| Formula | Symmetry | Functional | Theoretical energy gap including spin-orbit interaction [eV] |
|---|---|---|---|
| Ba1 In1 Sb1 | Pnma | r2SCAN+rVV10 | 0.00 |
| Au1 Hg2 In3 Li3 | P-62m | r2SCAN meta-GGA | 0.00 |
| As1 Ca2 P1 Sn2 | P4mm | r2SCAN+rVV10 | 0.00 |
| Pd4 Sn1 Te5 | C2/m | HSE06 hybrid DFT | 0.00 |
| As3 Sc8 Si1 Te4 | R-3m | r2SCAN meta-GGA | 0.00 |
| Cl4 Ir1 O1 Tl1 | C2/m | r2SCAN+rVV10 | 0.00 |
| La3SnO6 | Cmc21 | HSE06 hybrid DFT | 0.00 |
| Ba3 Pt2 Sn4 | C2/m | r2SCAN meta-GGA | 0.00 |
| SnSbSe2 | P21/m | r2SCAN+rVV10 | 0.00 |
| Co2 Hf4 In4 Sn1 | P2/m | r2SCAN meta-GGA | 0.00 |
| WCrAl2 | F-43m | HSE06 hybrid DFT | 0.00 |
| Au4 Ni1 Zn5 | P4/mmm | r2SCAN meta-GGA | 0.00 |